{"formula": "melilite-type Ba₂CoGe₂O₇", "xc": "PBE+U", "formation enthalpy [eV atom⁻¹]": -2.5}
{"formula": "In₅P₂Sb₃", "sg": "Imm2, No. 44", "case": "+2% uniaxial strain along [010], other dimensions held", "xc": "DFT-r2SCAN", "energy relative to the unstrained structure [meV atom⁻¹]": 3.340, "uniaxial stress (+ tensile, − compressive) [GPa]": 1.731}
{"formula": "Ba2SrTi3O9", "sg": "Amm2", "xc": "SevenNet-l3i5 (machine-learned potential)", "lowest q = 0 optical phonon frequency ν_opt (minus sign if imaginary) [cm-1]": -44.56}
{"formula": "Bi₄Se₃Te₃", "sg": "P2/m, No. 10", "xc": "PBE+D3(BJ)", "formation enthalpy [eV atom⁻¹]": -0.3}